DFT results

orthorhombic LaBaNO (space group Pca2_1), neutral La monovacancy (V_{La}), calculated in a cell of 32 atoms / DFT-PBEsol / net spin magnetisation per cell 3 Bohr magnetons / maximum local spin moment 0.418 Bohr magnetons
perovskite calcium titanate (space group Pnma), Ti-site Ag (Ag_{Ti}), site fraction 1/8 / DFT-PBEsol (remark: doubtful) / net spin magnetisation per cell 0.110 Bohr magnetons / maximum local spin moment 0.036 Bohr magnetons